Simulation summary

Sr2Ca(AsO4)2 in R-3m; r2SCAN; bulk over shear modulus 2.21; longitudinal sound speed 5.77 km/s; transverse sound speed 3.06 km/s; mean sound speed 3.42 km/s; Debye temperature 428 K; minimum lattice thermal conductivity 1.2 W/(m K)
Sc4AuGaO in Cmcm; r2SCAN; resistivity times mean free path along worst axis 82.8 ×10⁻¹⁶ Ω m²